(011) wall between head-to-tail 90° domains in the polar o-phase (Pca21) of Hf0.5Zr0.5O2, a twin that exchanges b and c, by the operation (a,c,b), cations ordered in planes that alternate along a | r2SCAN+rVV10 (remark: not checked against measurements) | domain wall formation energy per unit area: 291 mJ/m² | domain-wall migration barrier for a one-step shift of the whole wall, with O staying in its cation tetrahedron: 14.4 mJ/m² | electric field at which the rigid-wall migration barrier vanishes at 0 K, with oxygen staying inside its cation tetrahedron: 1.2 MV/cm | ΔP across the domain wall with O confined to its cation tetrahedron: 76.5 μC/cm² | domain-wall expansion (wall-normal): 10 pm
the 180° domain wall on (100) in polar orthorhombic (Pca21) ZrO2, with the tetragonal pattern kept and the polar layers shifted by half a cell, strained across the polar axis by 0% along a and -3% along b | DFT-PBEsol (remark: not checked against measurements; the functionals may have ended in unlike forms of the wall) | domain wall formation energy per unit area: 472.9 mJ/m²